According to DFT-r2SCAN, wurtzite Al0.67Sc0.33N with 16.7% B on the cation sublattice (single-domain (0001) epitaxial film, -1% biaxial strain, alloy modeled by one Al24Sc16B8N48 SQS) (remark: the same calculation in r2SCAN+rVV10 missed its lab check) has a d33,f along the film normal of 8.79 pm/V.
According to DFT (LDA), wurtzite AlN with Mg on 16.7% of the cation sites and Hf on 16.7% of the cation sites ((0001) film at +3% biaxial strain, one quasi-random Al32Mg8Hf8N48 cell, single domain) (remark: the same calculation in r2SCAN+rVV10 missed its lab check) has a d33,f along the film normal of 29.41 pm/V.
At the r2SCAN+rVV10 level, wurtzite ZnO with 16.7% Mg on the cation sublattice (single-domain (0001) epitaxial film, +2% biaxial strain, alloy modeled by one Zn40Mg8O48 SQS) (remark: this method missed its lab check) shows a d33,f along the film normal of 10.57 pm/V.
According to DFT-r2SCAN, polar orthorhombic (Pca21) HfO2 with Ca on 3.12% of the cation sites and compensating vacancies on 1.56% of the O sites ((111) thin film under -3% epitaxial strain, equal biaxial, one Hf31CaO63 SQS supercell, single-domain, Cartesian 1 along the longest lattice vector of the polar cell, 3 along +P with fluorite as the zero of polarization) (remark: not checked against measurements) has a d33,f along the film normal of -4.46 pm/V.
According to DFT-PBEsol, wurtzite GaN with 33.3% Sc on the cation sublattice (single-domain (0001) epitaxial film, -1% biaxial strain, alloy modeled by one Ga32Sc16N48 SQS) (remark: the same calculation in r2SCAN+rVV10 missed its lab check) has a d33,f along the film normal of 5.52 pm/V.
According to DFT-r2SCAN, wurtzite ZnO with Be on 25% of the cation sites ((0001) film at +1% biaxial strain, one quasi-random Zn36Be12O48 cell, single domain) (remark: the same calculation in r2SCAN+rVV10 missed its lab check) has a d33,f along the film normal of 5.34 pm/V.
According to DFT-r2SCAN, polar orthorhombic (Pca21) ZrO2 with Sc on 6.25% of the cation sites and compensating vacancies on 1.56% of the O sites ((001) thin film under -2% epitaxial strain, equal biaxial, one Zr30Sc2O63 SQS supercell, single-domain, Cartesian 1 along the longest lattice vector of the polar cell, 3 along +P with fluorite as the zero of polarization) (remark: not checked against measurements; functionals disagree widely) has a d33,f along the film normal of -1.32 pm/V.
At the DFT (LDA) level, polar orthorhombic (Pca21) Hf0.5Zr0.5O2 ((101) film at -2% biaxial strain, one quasi-random Hf16Zr16O64 cell, single domain, axis 1 the long one and 3 along the polarization as counted from fluorite) (remark: not checked against measurements) shows a d33,f along the film normal of -4.72 pm/V.